Computed values

compound & space group & functional & calculated minimum direct band gap (G0W0+SOC) [eV] & calculated difference between the direct and fundamental band gaps (G0W0+SOC) [eV] \\
\hline
pyrochlore La2Ti2O7 & Fd-3m & G₀W₀@r2SCAN (with r2SCAN's spin-orbit coupling added) & 4.67 & 0.00 \\
spinel MgSc2Te4 & - & G₀W₀@r2SCAN (with r2SCAN's spin-orbit coupling added) & 1.38 & 0.00 \\
Ba4SnS5 & I4 & G₀W₀@r2SCAN (with r2SCAN's spin-orbit coupling added) & 3.50 & 0.38 \\
Sb4Se3S3 & Pmc21 & G₀W₀@r2SCAN (with r2SCAN's spin-orbit coupling added) & 1.59 & 0.12 \\
ZnBe3Te4 & I-42m & G₀W₀@r2SCAN (with r2SCAN's spin-orbit coupling added) & 2.89 & 0.00 \\
cesium zirconate (Cs2ZrO3) & Cmcm & G₀W₀@r2SCAN (with r2SCAN's spin-orbit coupling added) & 6.18 & 0.05 \\
hexafluoroethane (C2F6) & C2/m & G₀W₀@r2SCAN & 14.97 & 0.73 \\
BaLa2Se4 & I-42d & G₀W₀@r2SCAN (with r2SCAN's spin-orbit coupling added) & 3.01 & 0.00 \\
cubic pyrochlore scandium pyrogermanate & - & G₀W₀@r2SCAN (with r2SCAN's spin-orbit coupling added) & 6.53 & 0.10 \\
ZnAl2Se2S2 & C2 & G₀W₀@r2SCAN (with r2SCAN's spin-orbit coupling added) & 4.24 & 0.03 \\
Ga2SnGeS6 & Fdd2 & G₀W₀@r2SCAN (with r2SCAN's spin-orbit coupling added) & 2.56 & 0.00 \\